Computed values

compound  space group  case  functional  volume per atom [Å^3/atom]
In2GaTe2Se  P-3m1  (11-20)-plane biaxial strain: -1.5%  r²SCAN+SOC  26